Calculated properties

| Crystal | Symmetry | System | Functional | Remark | Result |
|---|---|---|---|---|---|
| TiW3 | Fm-3m, no. 225 | - | r2SCAN | - | calculated band gap 0.00 eV |
| YAgAl4Ge2 | R-3m, no. 166 | (10-10) face, 4.9 Å film | r2SCAN | - | E_vac − EF 4.65 eV |
| V (vanadium metal) | - | slab cut parallel to the (111) plane, about 8 Å thick, with W for the outermost V | PBEsol | - | average nearest-neighbor distance 2.440 Å; height difference Δz between the highest and lowest atoms 6.340 Å; substituent–host NN distance in the slab 2.375 Å |
| Cs2SrZn2Se4 | C2/m | (010) surface, 6.3 Å film | PBEsol | - | ionization potential (IP) 3.47 eV |
| InGa2Al3As6 | Pmm2, no. 25 | neutral antisite In on the As sublattice (next to 4 Al), 24-atom cell, from the pure elements | PET-OMat-S+D3(BJ) (machine-learned potential) | - | formation enthalpy 3.25 eV |
| Y3RhPd2Sn3 | P31m | - | HSE06 | - | D(E) averaged from about 0.4 eV below to about 0.4 eV above EF 0.302 states/eV per atom |
| YFe2CoC | P4/mmm, no. 123 | - | PBEsol | - | unit cell dimension a 3.868 Å; lattice parameter c 3.880 Å; mass density 7.768 g/cm³; average nearest-neighbor distance 2.095 Å; mean separation ⟨d⟩ between iron and its 2 closest neighbors 1.934 Å |
| Na3Tl2Br5 | C2/m, no. 12 | (100) face, 6.3 Å film | mBEEF | - | EA 2.98 eV |
| Hf2TiO6 | P42/mnm, no. 136 | (001) face, 18.7 Å film | PBEsol | - | calculated smallest valence-to-conduction band gap at the same k-point 2.772 eV |
| HCuTlSO5 | P21/m, no. 11 | neutral O-site vacancy (site 1 of 4), 36-atom cell | r2SCAN | - | net magnetic moment of the simulation cell (spin only) 2.001 μ_B; maximum site-projected spin moment 0.707 μ_B |
| NiCuAl | Cmcm | (010) surface, 11.7 Å film | HSEsol | - | E_vac − EF 4.72 eV |
| SrNi4Sn2 | I4/mcm, no. 140 | - | PBEsol | - | D(E) averaged from about 0.4 eV below to about 0.4 eV above EF 0.768 states/eV per atom |
| Sc3In5 | Cmmm, no. 65 | neutral In-site vacancy (site 3 of 3), 32-atom cell | vdW-DF3-opt2 | - | D(E) averaged from about 0.4 eV below to about 0.4 eV above EF 0.697 states/eV per atom |
| Zn2CdHg2Se2Te3 | P1, no. 1 | - | PET-MAD-S 1.6+D3(BJ) (machine-learned potential) | - | cell volume per atom 29.5 A^3/atom |
| Ti2PdN | R-3m, no. 166 | neutral Pd-site vacancy, 28-atom cell | r2SCAN+SOC | doubtful: the average over energy may be far from the value at the Fermi level itself, and can even change the other way | D(E) averaged from about 0.4 eV below to about 0.4 eV above EF 0.659 states/eV per atom |
| Ir3Co4 | R-3m, no. 166 | - | r2SCAN+rVV10 | - | cell volume per atom 12.5 A^3/atom |
| Sr4Hf3ZrO12 | P-1, no. 2 | N replacing O (site 6 of 6), 1 in 24 | r2SCAN+D3(BJ) | doubtful: it includes the strain energy of another functional's geometry | ΔE_sub 5.61 eV |
| MgNiPd3Ag4 | Imm2, no. 44 | - | EAM (force field) | - | K0 112 GPa |
| V2Co2Au | P4/mbm, no. 127 | neutral antisite Co on the Au sublattice, 30-atom cell, from the pure elements | r2SCAN | doubtful: the cells may be in different spin or electronic states, so their differences needn't come from the stated change | formation enthalpy 0.03 eV |
| FeNi2 | P-3m1, no. 164 | neutral Fe-site vacancy, 27-atom cell | r2SCAN | - | D(E) averaged from about 0.4 eV below to about 0.4 eV above EF 0.889 states/eV per atom; spin polarization near the Fermi level -67.58 %; net magnetic moment of the simulation cell (spin only) 35.88 μ_B; maximum site-projected spin moment 2.984 μ_B |
| K2H6SnO6 | R-3, no. 148 | - | LDA | - | calculated largest Eg near the Fermi energy 3.776 eV; calculated ε(lowest unoccupied) − ε(highest occupied) 3.776 eV |
| YBr3 (yttrium tribromide) | R-3, no. 148 | 2D form, 1 layer | HSE06+D3(BJ) | - | electron band mass 1.18 mₑ |
| Ga4AlN5 | Imm2, no. 44 | C replacing N (next to 4 Ga), 1 in 25 | TM | doubtful: it includes the strain energy of another functional's geometry | ΔE_sub 3.57 eV |
| Sc2In3GaN6 | P3m1, no. 156 | Hg replacing In (site 1 of 3), 1 in 9 | LDA | doubtful: it includes the strain energy of another functional's geometry | ΔE_sub 3.09 eV |
| Ca2Ni3As4 | P4mm | - | LDA | - | D(E) averaged from about 0.4 eV below to about 0.4 eV above EF 0.562 states/eV per atom |
| Ge6SiC | Cm, no. 8 | (010) face, 5.6 Å film | HSE06 | - | E_vac − EF 5.02 eV |
| ZrNiCuAl | P-6m2, no. 187 | (11-20) face, 10.3 Å film | HSE06 | doubtful: it includes the strain energy of another functional's geometry | surface formation energy 2.01 J m-2 |
| PbCd2Se3 | C2/c, no. 15 | (010) face, 6.2 Å film | TM | doubtful: it includes the strain energy of another functional's geometry | surface formation energy 0.61 J m-2 |
| RuRh2Al3 | P4/mmm | neutral Rh-on-Ru antisite, 24-atom cell | LDA | - | D(E) averaged from about 0.4 eV below to about 0.4 eV above EF 0.246 states/eV per atom |
| Ti3Ta2Al2C3 | R3m, no. 160 | - | r2SCAN+SOC | - | D(E) averaged from about 0.4 eV below to about 0.4 eV above EF 0.322 states/eV per atom |
| CuAl2-type iron digermanide | - | Pt replacing Fe, 1 in 8 | r2SCAN | - | unit cell dimension a 5.918 Å; lattice parameter c 5.008 Å; mean dopant-site bond length (CN = 10) 2.636 Å; ΔV_atom/V_atom 1.744 % |
| Cr3Co5 | Cmmm, no. 65 | - | RPA@PBEsol | doubtful: it includes the strain energy of another functional's geometry | ΔHf 0.16 eV atom⁻¹ |